Al–O bond cleavage in AlCl2(H2O)-OAl(OH)2(H2O) (a cluster model of Al2O3) by H2O2 in aqueous solution with the reagent's O–O bond left intact, 3 extra explicit H2O, [etchant] = 1 M, incoming ligand coordinates to the metal first / LC-ωPBE-D3(BJ)/SMD//B3LYP-D4 (remark: this method missed its lab check; the change with temperature is unreliable; the metal has fewer neighbors than in many solids, so may react far more easily than its film; the metal may hold too few waters; ωB97M-V's barriers on metals are below measured ones; forms with a further bridge, which can be much lower, were left out) / log10(k_Eyring/s⁻¹) per bond at 80 °C with 1 mol/L etchant: 4.4
the aqueous cleavage of the Zr-O bond of Zr(OH)2F-OZr(OH)3 (a cluster model of ZrO2) by H2O2 (keeping its O-O bond), 3 further explicit waters, etchant at 1 mol/L, a path on which the metal first binds the new group / LC-ωPBE-D3(BJ)/SMD//B3LYP-D4 (remark: this method missed its lab check; the change with temperature is unreliable; the metal has fewer neighbors than in many solids, so may react far more easily than its film; the metal may hold too few waters; ωB97M-V's barriers on metals are below measured ones; forms with a further bridge, which can be much lower, were left out) / log10(k_Eyring/s⁻¹) per bond at 80 °C with 1 mol/L etchant: 4.4
aqueous oxidation of a corner SiH-Si linkage in an H-terminated 10-atom Si cluster that represents the (111) surface, by H2O2 in the presence of NH3, +3 explicit H2O, [preassociated etchant] = 1 M, stepwise oxidation / r²SCAN-D4/SMD//B3LYP-D4 (remark: this method missed its lab check; the change with temperature is unreliable) / log10(k_Eyring/s⁻¹) per bond at 80 °C with 1 mol/L pre-associated etchant: 2.8
Si–Si bond rupture in aqueous medium with HF2⁻ as the etching species (silicon represented by the cluster SiH(SiH3)2–SiH3), microsolvated by 4 extra waters, 1 mol/L etchant, associative route / LC-ωPBE-D3(BJ)/SMD//B3LYP-D4 (remark: this method missed its lab check; the change with temperature is unreliable) / log10(k_Eyring/s⁻¹) per bond at 80 °C with 1 mol/L etchant: -8.4
breaking of the Si–O bond in the SiO2 model compound Si(OSiH3)3-OSiH3 by the HO2⁻ ion (its O–O bond remaining unbroken) under aqueous conditions, microsolvated by 3 extra waters, 1 mol/L etchant, associative route / LC-ωPBE-D3(BJ)/SMD//B3LYP-D4 (remark: this method missed its lab check; the change with temperature is unreliable) / log10(k_Eyring/s⁻¹) per bond at 80 °C with 1 mol/L etchant: 1.8
aqueous reaction of water with the SiGe model cluster Ge(OH)F2-SiH3 that breaks the Ge–Si bond, in neat water with 3 additional explicit waters, associative route / LC-ωPBE-D3(BJ)/SMD//B3LYP-D4 (remark: this method missed its lab check; the change with temperature is unreliable; ωB97M-V's barriers for Ge and SiGe are far above those from measured etch rates) / log₁₀(k_TST/s⁻¹) per bond (pure H₂O, 80 °C): -17.3 / log₁₀(k_TST/s⁻¹) per bond (pure H₂O, 160 °C): -13.3
aqueous cleavage of the Si-N bond of SiCl(OH)2-NHSiH3 (a cluster model of nitride with leftover Cl) by HF with HCl, 3 additional explicit water molecules, 1 M preassociated etchant, associative pathway / r²SCAN-D4/SMD//B3LYP-D4 (remark: this method missed its lab check; the change with temperature is unreliable; ωB97M-V's Si-N barriers are far below those from measured etch rates) / log10(k_Eyring/s⁻¹) per bond at 80 °C with 1 mol/L pre-associated etchant: 5.1
Si–Si bond cleavage by water in the Si cluster model Si(SiH3)(OH)2-SiH3 in the aqueous phase, model with 2 extra explicit waters, reacting directly in pure water without forming an adduct / DLPNO-CCSD(T)/CBS//B3LYP-D4 plus ωB97M-V/SMD solvation (remark: this method missed its lab check; the change with temperature is unreliable; a lower path may exist) / log₁₀(k_TST/s⁻¹) per bond (pure H₂O, 80 °C): -5.0 / log₁₀(k_TST/s⁻¹) per bond (pure H₂O, 160 °C): -3.1
the aqueous cleavage of the Si-N bond of SiF3-N(SiH3)2 (a cluster model of silicon nitride) by HF2⁻, 6 further explicit waters, etchant at 1 mol/L, associative path / ωB97M-V/C-PCM//B3LYP-D4 (remark: this method missed its lab check; the change with temperature is unreliable; rough, as its top isn't a saddle; ωB97M-V's Si-N barriers are far below those from measured etch rates) / log10(k_Eyring/s⁻¹) per bond at 80 °C with 1 mol/L etchant: 5.6
the aqueous oxidation of the Si-Si bond of SiHF2-SiH3 (a cluster model of silicon) by H2O2 with F⁻, 3 further explicit waters, etchant at 1 mol/L, its parts already together, multistep oxidation / DLPNO-CCSD(T)/CBS//B3LYP-D4 plus ωB97M-V/SMD solvation (remark: this method missed its lab check; the change with temperature is unreliable) / log10(k_Eyring/s⁻¹) per bond at 80 °C with 1 mol/L pre-associated etchant: 3.1
bond-breaking attack by two HF on the Si–C bond of the low-k SiOCH model cluster Si(OH)F2–CH3 in water, 3 additional explicit water molecules, 1 M preassociated etchant, associative pathway / PBE0-D3(BJ)/SMD//B3LYP-D4 (remark: this method missed its lab check; the change with temperature is unreliable; B3LYP-D4 and ωB97M-V disagree, so the saddle may be misplaced) / log10(k_Eyring/s⁻¹) per bond at 80 °C with 1 mol/L pre-associated etchant: -11.0
Si–C bond cleavage in the SiC or SiCO cluster model SiF3-CH2CH2SiH3 by HF in aqueous solution, microsolvated by 3 extra waters, 1 mol/L etchant, associative route / LC-ωPBE-D3(BJ)/SMD//B3LYP-D4 (remark: this method missed its lab check; the change with temperature is unreliable) / log10(k_Eyring/s⁻¹) per bond at 80 °C with 1 mol/L etchant: -8.8
reaction in which H2O2 in water oxidizes the gallium–phosphorus bond of the GaP model cluster Ga(OH)2(H2O)-PH2, stepwise oxidation, etchant concentration 1 mol/L, no extra explicit H2O / DLPNO-CCSD(T)/CBS//B3LYP-D4 plus ωB97M-V/SMD solvation (remark: this method missed its lab check; the change with temperature is unreliable; B3LYP-D4 and ωB97M-V disagree, so the saddle may be misplaced; the metal has fewer neighbors than in many solids, so may react far more easily than its film; the metal may hold too few waters; ωB97M-V's barriers on metals are below measured ones) / log10(k_Eyring/s⁻¹) per bond at 80 °C with 1 mol/L etchant: -2.4
the aqueous cleavage of the Ge-N bond of GeF3-NHGe(OH)3 (a cluster model of the oxidised surface of a nitride of Ge) by water, 3 further explicit waters, in pure water, associative path / r²SCAN-D4/SMD//B3LYP-D4 (remark: this method missed its lab check; the change with temperature is unreliable) / log₁₀(k_TST/s⁻¹) per bond (pure H₂O, 80 °C): 6.4 / log₁₀(k_TST/s⁻¹) per bond (pure H₂O, 160 °C): 7.7
F⁻-induced Si–Ge bond scission in the SiGe model cluster SiHF2-GeH3 in water, microsolvated by 3 extra waters, 1 mol/L etchant, associative route / DLPNO-CCSD(T)/CBS//B3LYP-D4 plus ωB97M-V/SMD solvation (remark: this method missed its lab check; the change with temperature is unreliable; ωB97M-V's barriers for Ge and SiGe are far above those from measured etch rates) / log10(k_Eyring/s⁻¹) per bond at 80 °C with 1 mol/L etchant: 5.9
Si–Si bond rupture in aqueous medium with OH⁻ as the etching species (silicon represented by the cluster Si(SiH3)(OH)2–SiH3), microsolvated by 6 extra waters, 1 mol/L etchant, associative route / ωB97M-V/C-PCM//B3LYP-D4 (remark: this method missed its lab check; the change with temperature is unreliable) / log10(k_Eyring/s⁻¹) per bond at 80 °C with 1 mol/L etchant: 4.9
cleavage of the Zr–O bond by aqueous OH⁻ in the Zr(OH)F2-OZr(OH)3 cluster model of ZrO2, hydrolytic pathway, 1 M etchant, 3 added explicit waters / ωB97M-V/C-PCM//B3LYP-D4 (remark: this method missed its lab check; the change with temperature is unreliable; the metal has fewer neighbors than in many solids, so may react far more easily than its film; the metal may hold too few waters; ωB97M-V's barriers on metals are below measured ones; forms with a further bridge, which can be much lower, were left out) / log10(k_Eyring/s⁻¹) per bond at 80 °C with 1 mol/L etchant: 1.8
hydrolysis of the Ge–O bond of Ge(OH)F2-OSiH3 (a cluster model of SiGe oxide) in aqueous solution, in neat water with 3 additional explicit waters, associative route / LC-ωPBE-D3(BJ)/SMD//B3LYP-D4 (remark: this method missed its lab check; the change with temperature is unreliable) / log₁₀(k_TST/s⁻¹) per bond (pure H₂O, 80 °C): 8.8 / log₁₀(k_TST/s⁻¹) per bond (pure H₂O, 160 °C): 7.9
Y-O bond scission of Y(OH)2(H2O)-OSi(OH)3 by water in aqueous solution, as a cluster model of Y silicate, hydrolysis pathway, in pure water, 3 extra water molecules treated explicitly / LC-ωPBE-D3(BJ)/SMD//B3LYP-D4 (remark: this method missed its lab check; the change with temperature is unreliable; the metal has fewer neighbors than in many solids, so may react far more easily than its film; the metal may hold too few waters; ωB97M-V's barriers on metals are below measured ones; forms with a further bridge, which can be much lower, were left out) / log₁₀(k_TST/s⁻¹) per bond (pure H₂O, 80 °C): 8.3 / log₁₀(k_TST/s⁻¹) per bond (pure H₂O, 160 °C): 9.1
Si(OSiH3)2(SiH3)-H cluster (model of silicon's native oxide) with its Si-H bond oxidized by H2O2 and HCl in aqueous solution, concerted oxidation pathway, 3 extra explicit waters, 1 mol L⁻¹ pre-associated etchant / r²SCAN-D4/SMD//B3LYP-D4 (remark: this method missed its lab check; the change with temperature is unreliable; another saddle is lower in this method) / log10(k_Eyring/s⁻¹) per bond at 80 °C with 1 mol/L pre-associated etchant: -1.3
NH2O⁻-induced Ge–Ge cleavage of GeH(GeH3)(OH)-GeH3 in water (cluster model for Ge), microsolvated by 3 extra waters, 1 mol/L etchant, associative route / PBE0-D3(BJ)/SMD//B3LYP-D4 (remark: this method missed its lab check; the change with temperature is unreliable; ωB97M-V's barriers for Ge and SiGe are far above those from measured etch rates) / log10(k_Eyring/s⁻¹) per bond at 80 °C with 1 mol/L etchant: 0.6
aqueous cleavage of the Al-O bond of [Al(OH)3-OSi(OH)3]⁻ (a cluster model of a silicate of Al) by HF with H3O⁺, route starting with metal binding of the new group, in 1 M pre-associated etchant with 3 extra explicit solvent waters / ωB97M-V/C-PCM//B3LYP-D4 (remark: this method missed its lab check; the change with temperature is unreliable; the metal has fewer neighbors than in many solids, so may react far more easily than its film; the metal may hold too few waters; ωB97M-V's barriers on metals are below measured ones; forms with a further bridge, which can be much lower, were left out) / log10(k_Eyring/s⁻¹) per bond at 80 °C with 1 mol/L pre-associated etchant: 5.9
the aqueous cleavage of the Ti-O bond of Ti(OSiH3)2(OH)-OSiH3 (a cluster model of a silicate of Ti) by HCl, 3 further explicit waters, etchant at 1 mol/L, its parts already together, a path on which the metal first binds the new group / ωB97M-V/C-PCM//B3LYP-D4 (remark: this method missed its lab check; the change with temperature is unreliable; the metal has fewer neighbors than in many solids, so may react far more easily than its film; the metal may hold too few waters; ωB97M-V's barriers on metals are below measured ones; forms with a further bridge, which can be much lower, were left out) / log10(k_Eyring/s⁻¹) per bond at 80 °C with 1 mol/L pre-associated etchant: 3.6
Ge–Ge bond-breaking reaction of N(CH3)4⁺/OH⁻ with GeH(GeH3)2-GeH3, a cluster model for germanium, in water, 3 additional explicit water molecules, 1 M preassociated etchant, direct pathway without adduct formation / PBE0-D3(BJ)/SMD//B3LYP-D4 (remark: this method missed its lab check; the change with temperature is unreliable; ωB97M-V's barriers for Ge and SiGe are far above those from measured etch rates) / log10(k_Eyring/s⁻¹) per bond at 80 °C with 1 mol/L pre-associated etchant: -3.6
H3PO4-mediated Si–O bond scission in the SiO2 model cluster Si(OH)2F-OSi(OH)3 in water, microsolvated by 4 extra waters, 1 mol/L etchant, associative route / PBE0-D3(BJ)/SMD//B3LYP-D4 (remark: this method missed its lab check; the change with temperature is unreliable) / log10(k_Eyring/s⁻¹) per bond at 80 °C with 1 mol/L etchant: 2.6 / log10(k_Eyring/s⁻¹) per bond at 160 °C with 1 mol/L etchant: 2.2
aqueous reaction of the HF2⁻ ion with B(OH)2-OSi(OH)3 (a model cluster for borosilicate glass) that breaks the B–O bond, microsolvated by 2 extra waters, 1 mol/L etchant, associative route / r²SCAN-D4/SMD//B3LYP-D4 (remark: this method missed its lab check; the change with temperature is unreliable) / log10(k_Eyring/s⁻¹) per bond at 80 °C with 1 mol/L etchant: 6.4
the aqueous cleavage of the Ge-Si bond of GeH2(SiH3)-SiH3 (a cluster model of SiGe) by HF, no further explicit waters, etchant at 1 mol/L, direct path with no adduct / LC-ωPBE-D3(BJ)/SMD//B3LYP-D4 (remark: this method missed its lab check; the change with temperature is unreliable; ωB97M-V's barriers for Ge and SiGe are far above those from measured etch rates) / log10(k_Eyring/s⁻¹) per bond at 80 °C with 1 mol/L etchant: -17.6
aqueous cleavage of the Si-O bond of Si(OSi(OH)3)2(OH)-OSi(OH)3 (a cluster model of SiO2) by water (helped by H3PO4), microsolvated by 3 extra waters, 1 mol/L etchant, associative route / PBE0-D3(BJ)/SMD//B3LYP-D4 (remark: this method missed its lab check; the change with temperature is unreliable) / log10(k_Eyring/s⁻¹) per bond at 80 °C with 1 mol/L etchant: -0.5 / log10(k_Eyring/s⁻¹) per bond at 160 °C with 1 mol/L etchant: -0.5
the aqueous cleavage of the Si-N bond of SiF3-NHBH2 (a cluster model of SiBN) by F⁻, 3 further explicit waters, etchant at 1 mol/L, associative path / ωB97M-V/C-PCM//B3LYP-D4 (remark: this method missed its lab check; the change with temperature is unreliable; ωB97M-V's Si-N barriers are far below those from measured etch rates) / log10(k_Eyring/s⁻¹) per bond at 80 °C with 1 mol/L etchant: 0.9
the aqueous cleavage of the Sc-O bond of ScF2(H2O)-OSc(OH)2(H2O) (a cluster model of Sc2O3) by F⁻, 3 further explicit waters, etchant at 1 mol/L, a path on which the metal first binds the new group / PBE0-D3(BJ)/SMD//B3LYP-D4 (remark: this method missed its lab check; the metal has fewer neighbors than in many solids, so may react far more easily than its film; the metal may hold too few waters; ωB97M-V's barriers on metals are below measured ones; forms with a further bridge, which can be much lower, were left out) / log10(k_Eyring/s⁻¹) per bond at 25 °C with 1 mol/L etchant: 5.2
aqueous reaction of water with the SiO2 model cluster Si(OSiH3)(OH)2-OSiH3 that breaks the Si–O bond, in neat water with 4 additional explicit waters, associative route / ωB97M-V/C-PCM//B3LYP-D4 (remark: this method missed its lab check; the change with temperature is unreliable) / log₁₀(k_TST/s⁻¹) per bond (pure H₂O, 80 °C): -2.7 / log₁₀(k_TST/s⁻¹) per bond (pure H₂O, 160 °C): -2.0
aqueous scission of the Si-Si bond in SiH(OH)-Si by HF together with H3O⁺ on the edge of a 10-atom silicon cage terminated with H, a cluster model of Si (100), 3 additional explicit water molecules, 1 M preassociated etchant, associative pathway / ωB97M-V/C-PCM//B3LYP-D4 (remark: this method missed its lab check; the change with temperature is unreliable) / log10(k_Eyring/s⁻¹) per bond at 80 °C with 1 mol/L pre-associated etchant: -6.3